Calculations on Hg6SeTe5 (Pmm2) with r²SCAN (remark: without LO-TO splitting) yield a highest Γ-point phonon frequency of 156 cm-1.

With r2SCAN-L, we obtain for AlO$_4$V (#216) a m$_e$* of 3.59 m_0.

Calculations on CoCuRuTi (#216) with PBEsol yield a N(E) within ~0.2 eV of E$_F$ of 1.200 states/eV per atom, an average Fermi velocity of 2.258 10⁵ m/s, an electron spin polarization in an energy window around E$_F$ of -8.33 % and a maximum local spin moment of 0.741 μB.

With PET-OMat-S (machine-learned potential), we obtain for CaNi2Ga (P63/mmc) an E$_{form}$ of -0.38 eV/atom.

Calculations on SeZn (#8) with DSH yield a calculated electronic band gap of 2.99 eV. When SeZn (F-43m) is measured, the band gap is 2.67 eV (300 K, direct).

With PBEsol, we obtain for CN$_2$O$_2$Y$_2$ (#164) (biaxial ε$_∥$ = +1.5%, (0001) plane) a mean atomic volume of 13.9 Å^3/atom.

Calculations on ordered In$_{0.5}$Al$_{0.5}$Sb (#156) with PET-OMAD-S (machine-learned potential) yield a G$_{Hill}$ of 22.27 GPa, a VRH-averaged elastic modulus E of 57.53 GPa, a c$_{11}$ of 76.02 GPa, a c$_{12}$ of 33.56 GPa, a c$_{13}$ of 26.32 GPa and a c$_{33}$ of 90.56 GPa.

Calculations on F$_2$HNa$_3$ (#164) with LDA yield a mean atomic volume of 11.9 Å^3/atom.

Calculations on TeZn (#166) with r2SCAN+D3(BJ) yield a theoretical density of 5.763 g/cm3, a mean NN distance of 2.641 Å, a unit-cell edge length a of 4.276 Å and an average distance from the Zn site to its 4 nearest neighbors of 2.677 Å. Experimentally, TeZn (zincblende, F-43m) has a density of 5.64 g/cm³.

With r²SCAN, we obtain for C$_2$NV$_3$ (#71) (biaxial ε$_∥$ = +0.5%, (001) plane) a calculated electronic band gap of 0.00 eV.

With GW (G0W0 from r2SCAN), we obtain for In2Si2O7 (C2/m) (-0.8% uniaxial strain along [010]) a calculated lowest direct bandgap of 5.376 eV.

With MS-B86bl, we obtain for HfTi5C3N3 (P4mm) an E$_{form}$ of -1.28 eV/atom.